Calculated properties

gaseous OsI4, name: osmium tetraiodide; binary-encounter-Bethe (BEB) theory on Hartree-Fock orbitals with an ωB97M-V threshold (remark: not checked against measurements; Hartree-Fock's electronic state may differ from DFT's); ⟨σ_ion v⟩ for Maxwellian electrons at kT_e = 2 eV: 1.5e-15 m³/s; ⟨σ_ion v⟩ for Maxwellian electrons at kT_e = 3 eV: 9.9e-15 m³/s; ⟨σ_ion v⟩ for Maxwellian electrons at kT_e = 5 eV: 5.3e-14 m³/s; ⟨σ_ion v⟩ for Maxwellian electrons at kT_e = 10 eV: 2.2e-13 m³/s
gaseous ReO3Me, name: methyltrioxorhenium; binary-encounter-Bethe (BEB) theory on Hartree-Fock orbitals with an ωB97M-V threshold (remark: not checked against measurements; Hartree-Fock's electronic state may differ from DFT's); ⟨σ_ion v⟩ for Maxwellian electrons at kT_e = 2 eV: 5.7e-17 m³/s; ⟨σ_ion v⟩ for Maxwellian electrons at kT_e = 3 eV: 7.5e-16 m³/s; ⟨σ_ion v⟩ for Maxwellian electrons at kT_e = 5 eV: 7.2e-15 m³/s; ⟨σ_ion v⟩ for Maxwellian electrons at kT_e = 10 eV: 5e-14 m³/s